gaseous Bi(vinyl)3⁻ (doublet, anion of: trivinylbismuth) was studied in ωB97X-D3(BJ) (remark: the ion is at best metastable), where its distance from the Bi centre to the nearest ligand C atom equals 2.236 angstrom, its longest Bi–C distance from the central atom to a ligand equals 2.368 angstrom, its θ_min(C–Bi–C) equals 86 ° and its ∠(C–Bi–C)_max equals 127 °.
Within PBE0-D3(BJ), gaseous BiMe2(iPr) is found to have a shortest Bi–C bond distance between the central atom and a ligand of 2.252 angstrom, a largest Bi-C separation between central Bi and a ligand C of 2.274 angstrom, an intrinsic atomic orbital (IAO) charge of the central Bi atom of 0.69 e and a q_Bader(Bi), central atom of 0.92 e.